Calculated properties

Crystal; Case; Functional; Electronic energy of the sextet relative to the doublet [eV]
gaseous MnI(CO)5⁺; doublet, cation of: pentacarbonyliodomanganese; PBE0-D3(BJ)//ωB97X-D3(BJ); 0.77